DFT results

triclinic intermetallic Sc3ZrMn8 (space group P1) was studied in r2SCAN meta-GGA, where its energy of formation equals -0.12 eV/atom. Within HSE06 hybrid DFT, triclinic C10H10Cl2HgN6O2 (space group P-1) is found to have a theoretical least direct gap of 3.51 eV, a theoretical band gap with spin-orbit coupling of 3.48 eV and a theoretical least direct gap with spin-orbit coupling of 3.48 eV. tetragonal intermetallic MgAu6Bi (space group P4/mmm) was studied in r2SCAN meta-GGA, where its states at Fermi level with spin-orbit coupling equals 0.34 per eV per atom. monoclinic Ca3Li4Ge2N6 (space group C2/m) was studied in HSE06 hybrid DFT, where its theoretical band gap equals 3.82 eV. Within r2SCAN meta-GGA, Sc3HfIr4 (space group I4/mmm) is found to have a width of hyperbolic range of 0.00 eV and a mean interband ε2 from 800 to 2500 nm of 27. Rb4Cl3F (space group Cmmm) was studied in r2SCAN+rVV10, where its mean Bader charge (Rb) equals 0.86 e, its mean Bader charge (Cl) equals -0.84 e and its mean Bader charge (F) equals -0.89 e. cubic intermetallic HoMn2 (space group Fd-3m) was studied in r2SCAN meta-GGA, where its states at the Fermi level per eV per atom of its element (Ho 5d) equals 0.60 and its states at the Fermi level per eV per atom of its element (Mn 3d) equals 0.46. orthorhombic intermetallic Y6NiRh5 (space group Cmmm) was studied in r2SCAN meta-GGA, where its electrons per atom (filled shells, Y 4d) equals 2.0, its band centre from the Fermi level (filled shells, Y 4d) equals -2.49 eV, its electrons per atom (filled shells, Ni 3d) equals 8.9, its band centre from the Fermi level (filled shells, Ni 3d) equals -1.71 eV, its electrons per atom (filled shells, Rh 4d) equals 8.4 and its band centre from the Fermi level (filled shells, Rh 4d) equals -2.49 eV. trigonal PtCsAtO6 (space group P312) was studied in r2SCAN meta-GGA, where its field gradient Vzz (Cs) equals -15.1 ×10²¹ V/m², its field gradient's asymmetry (Cs) equals 0.00, its quadrupole coupling size (Cs) equals 1.26 MHz, its highest NQR line (Cs) equals 0.269 MHz, its field gradient Vzz (At) equals 20.7 ×10²¹ V/m² and its field gradient's asymmetry (At) equals 0.00. Within r2SCAN+rVV10, orthorhombic SnSe (tin selenide) (space group Cmcm) is found to have a mean Bader basin volume (Sn) of 31.3 Å³ and a mean Bader basin volume (Se) of 34.7 Å³. Within r2SCAN+rVV10, orthorhombic intermetallic YSnBi (space group Cmcm) is found to have a resistivity times mean free path along worst axis of 49.7 ×10⁻¹⁶ Ω m². Within r2SCAN+rVV10 shifted to the HSE06 gap, C13H14Cl2N4OZn (space group P2/c) is found to have a refractive index at long wavelengths of 1.75, an electronic permittivity of 3.07, a refractive index at 589 nm of 1.79, a birefringence at long wavelengths of 0.136, a birefringence at 589 nm of 0.156 and a Abbe number of 29.